First-principles data

## MgPd5AlGa (I4mm, no. 107)
PET-OMat-S (machine-learned potential) results
bulk modulus: 131 GPa

## Ag3Pd3InSb (Imm2, no. 44), -1.2% biaxial strain in the (010) plane
HSE results
calculated band gap: 0.00 eV

## ZnTe (P6422, no. 181), -3% biaxial strain in the (10-10) plane, other dimensions held
TASK results
calculated smallest direct gap: 1.687 eV
experiment: unstrained ZnTe (F-43m): band gap 2.3 eV (bulk)

## ordered Cd0.6Zn0.4S0.6Te0.4 (I-4m2, no. 119)
vdW-DF3-opt1 results
formation energy: -0.56 eV per atom